DFT results

## ReCl5···HN(CH3)2 reactant complex on the gas-phase protonolysis pathway to Re(N(CH3)2)Cl4 + HCl, spin triplet
ωB97X-V results
Re-Cl distance (bond that the reaction breaks): 2.29 Å
Re-Cl Mayer bond order (bond that the reaction breaks): 1.04
H-N distance (bond that the reaction breaks): 1.02 Å
H-N Mayer bond order (bond that the reaction breaks): 0.94
Re-N distance (bond that the reaction forms): 2.28 Å
Re-N Mayer bond order (bond that the reaction forms): 0.47

## gas-phase conversion of ReCl5 to ReCl4I via protonolysis by HI with release of HCl
ωB97X-D3(BJ) results
Re-Cl distance (reacting bond in the first reactant): 2.29 Å
Re-Cl Mayer bond order (reacting bond in the first reactant): 1.04
Hirshfeld charge on the Re in the first reactant: 0.46 e
H-I distance (reacting bond in the second reactant): 1.61 Å
H-I Mayer bond order (reacting bond in the second reactant): 0.99